formula & method & remark & thermochemical threshold at 0 K [eV] \\
\hline
the gas-phase dissociative ionization e⁻ + MoO2 → MoO⁺ + O + 2 e⁻ & B2GP-PLYP-D3(BJ)//ωB97X-D3(BJ) & not checked against measurements; a ground state's spin is unsure & 14.04 \\